Simulation summary

Compound  Space group  measured  Functional  Remark  Energy of formation [eV per atom]
naquite (FeSi)  -  formation enthalpy -78.659 kJ/mol (298 K)  revPBE+D3  -  -0.73
C15 LaPt2  -  -  BEEF-vdW  -  -1.07
ZrCl4  P2/c, no. 13  formation enthalpy -2.032 eV/atom (single crystal, 298 K)  PET-MAD (a learned potential that was trained on r2SCAN), at its own relaxed structure and not DFT's  -  -2.11
Tl-2212 (Tl2Ba2CaCu2O8)  -  -  revPBE+D3  -  -1.50
α-SrTa2O6  -  -  r2SCAN+rVV10  -  -3.34
RbPb2Cl5  P2_1/c, no. 14  -  BLYP  -  -1.48
IrSi3  P6_3mc, no. 186  -  r2SCAN0  -  0.04
rock-salt NaBr  Fm-3m  formation enthalpy -361 kJ/mol (cubic, 298 K)  MS2  -  -1.67
hexagonal perovskite Ba5Ta4O15  -  -  vdW-DF2  -  -3.39
antifluorite Mg2Pb  -  formation enthalpy -52.72 kJ/mol (antifluorite, 300 K)  GGA-PBE  -  -0.06
YSi2  P6/mmm  -  revTPSS  -  -0.66
Na2O  Fm-3m, no. 225  formation enthalpy -414.22 kJ/mol (298.15 K)  vdW-DF2  -  -1.55
LaRu4P12  Im-3  -  GGA-PBE  -  -0.71
low-temperature GeS2  Fdd2, no. 43  GeS2 (phase not stated): formation enthalpy -125.4 kJ/mol, or -0.4332 eV/atom (298 K)  HSE  it relaxed far from the starting structure  -0.40
EuCd2P2  P-3m1, no. 164  -  rev-vdW-DF2  -  -0.64
hexagonal perovskite Ba5Nb4O15  -  -  HSE  -  -3.02